{"compound": "orthorhombic Cs2 Cu3 In1 Te4", "space_group": "Ibam, No. 72", "method": "r²SCAN+rVV10", "magnetic moment [μ_B/atom]": 0.00}
{"compound": "PdPtSe2", "space_group": "P42/m", "method": "r²SCAN+rVV10", "magnetic moment [μ_B/atom]": 0.00}
{"compound": "tetragonal Ba1 La2 Na2 O13 Ti4", "space_group": "I4/mmm, No. 139", "method": "r2SCAN", "magnetic moment [μ_B/atom]": 0.00}
{"compound": "tetragonal Nb3 Rh1", "space_group": "P4/mmm, No. 123", "method": "r2SCAN", "magnetic moment [μ_B/atom]": 0.00}
{"compound": "rhombohedral Ba1 O5 Sr4", "space_group": "R-3m, No. 166", "method": "r2SCAN", "magnetic moment [μ_B/atom]": 0.00}
{"compound": "hexagonal N2 Pd1 Re1", "space_group": "P-6m2, No. 187", "method": "r2SCAN", "magnetic moment [μ_B/atom]": 0.00}
{"compound": "rhombohedral Lu16 O56 Sb1 Ti15", "space_group": "R-3m, No. 166", "method": "r2SCAN", "magnetic moment [μ_B/atom]": 0.00}
{"compound": "orthorhombic La1 O6 Sn1 Ta1", "space_group": "Pna21, No. 33", "method": "r2SCAN", "magnetic moment [μ_B/atom]": 0.00}
{"compound": "cubic Be4 Co1 Ir3", "space_group": "Im-3m, No. 229", "method": "r2SCAN", "magnetic moment [μ_B/atom]": 0.00}
{"compound": "LiSr2(SO4)2(OH)", "space_group": "P1", "method": "PBEsol", "magnetic moment [μ_B/atom]": 0.00}
{"compound": "monoclinic B2 Be3 N8 Si3", "space_group": "Pc, No. 7", "method": "HSE06", "magnetic moment [μ_B/atom]": 0.00}
{"compound": "tetragonal Sm1 Sr1 Tl2", "space_group": "P4/mmm, No. 123", "method": "BEEF-vdW", "remark": "4f moments left out", "magnetic moment [μ_B/atom]": 0.00}
{"compound": "monoclinic Al5 O6", "space_group": "P21/m, No. 11", "method": "r2SCAN", "magnetic moment [μ_B/atom]": 0.00}
{"compound": "rhombohedral K1 S2 Tb1", "space_group": "R-3m, No. 166", "method": "r2SCAN", "remark": "4f moments left out", "magnetic moment [μ_B/atom]": 0.00}
{"compound": "trigonal S1 Se1 Sn1", "space_group": "P3m1, No. 156", "method": "r2SCAN", "magnetic moment [μ_B/atom]": 0.00}
{"compound": "Mn3GaC", "space_group": "Pm-3m", "experimental value": "saturation moment per atom = 0.852 μB (cubic perovskite, ferromagnetic cubic phase)", "method": "r2SCAN", "magnetic moment [μ_B/atom]": 0.00}